Computed values

(1 0 3) Ba4Bi2O surface in I4mm, #107, terminated by Bi over 2 Ba, from the bulk band edges by HSE06 hybrid DFT -> EA 3.25 eV
(1 1 2) ordered In0.5Al0.5Sb surface in P-4m2, #115, terminated by InAlSb2 over InAlSb2, from the bulk band edges by HSE06 hybrid DFT -> EA 3.70 eV
(1 1 0) Hf3O3N2 surface in Cmcm, #63, terminated by 2 N over O, from the bulk band edges by HSE06 hybrid DFT -> EA 1.75 eV
FeAlF5 in Immm, (110) surface, ending in half a plane of F over F and FeAlF2, from the bulk band edges by HSE06 hybrid DFT -> EA 2.23 eV
(1 0 0) Ga2CrMoO6 surface in C2/c, #15, terminated by Ga over O, from the bulk band edges by r²SCAN+U -> EA 4.27 eV
(0001) 6H-Ba3NiRu2O9 surface, terminated by half a layer of Ni over BaO3, from the bulk band edges by HSE06 hybrid DFT -> EA 2.97 eV
(1 0 0) Sr2Ca3Sb4 surface in P21/c, #14, terminated by Sb over Sr, from the bulk band edges by HSE06 hybrid DFT -> EA 4.18 eV
ZrSeS2 in P21/m, (101) surface, ending in S over Se, from the bulk band edges by r²SCAN+rVV10 -> EA 4.60 eV
(1 1 0) GaPO4 surface in C2221, #20, terminated by GaO over O, from the bulk band edges by r2SCAN meta-GGA -> EA 3.79 eV
CuAl3P2Se2 in P-4m2, (001) surface, ending in half a plane of Cu over Se, from the bulk band edges by r2SCAN meta-GGA -> EA 3.62 eV
Sb2Te2S in Pnma, (110) surface, ending in Te over Te, Sb and Sb, from the bulk band edges by HSE06 hybrid DFT -> EA 4.70 eV
(1 1 0) ordered Mg0.25Cd0.75Te surface in I-42m, #121, terminated by MgCdTe2 over Cd2Te2, from the bulk band edges by HSE06 hybrid DFT -> EA 3.88 eV